Simulation summary

one-shot HSE06 on r²SCAN+rVV10 orbitals and geometries predicts that an isolated slab with 8 metal-atom layers built from bulk ferroelectric Pca21 ZrO2 in the (011) orientation (1 × (2 F in place of one O) on each side of the 38 Å² cell, polar c-axis, sides named by the as-cut polarization direction) (remark: not checked against measurements; the film left that phase as it relaxed, and what it became depends on the search) has a surface excess energy per unit area, averaged over the top and bottom surfaces and referenced to the crystal and free HF and H2O at 0 K of 0.309 J m-2 and an energy measured from bulk monoclinic (P21/c) and reservoirs of free HF and H2O at 0 K of 153.7 meV per cation. r²SCAN+rVV10 gives an unsupported (001) nanosheet comprising 2 cationic layers of orthorhombic Pbcn-HfO2 (clean slab, indexed to a 4.9 × 5.7 × 5.2 Å bulk cell) (remark: not checked against measurements; the film left that phase as it relaxed, and what it became depends on the search) a surface excess energy per unit area relative to the parent crystal, averaged over both sides of 1.699 J m-2, a relative energy ΔE referenced to monoclinic P21/c bulk of 1603.3 meV per cation and an unsigned vacuum potential jump ΔV_vac between opposite faces of 0.00 eV.